Task: estimate the PBEsol ΔSCF on r²SCAN+rVV10 geometries result for a surface Ti atom (bonded to 8 Si, and to C of the adsorbate; 0.1 Å above the adsorbate-free surface's top heavy atom) beside intact adsorbed BMe3 on bare TiSi2 (001) substrate (C54 phase) (surface coverage 0.64 nm⁻²) (remark: its lab check passed, but had no case like this; the thin slab distorts; the surface is metastable, as it has a lower form; its calibration, in a metal, may not carry over; a bond of the surface opens).
Answer: Ti 2p3/2 core-level binding energy relative to EF (calibrated against one experimental peak) 454.08 eV

Task: estimate the r²SCAN+rVV10//rev-vdW-DF2 result for acac dissociation from adsorbed Al(acac)(CH3)2 to Al(CH3)2* + acac* on Pt(111) (acac: acetylacetonate) (remark: the same calculation in rev-vdW-DF2 missed its lab check; a reactant or product has no intact minimum; further bonds break past the saddle).
Answer: ETS relative to the gas-phase reactant -1.57 eV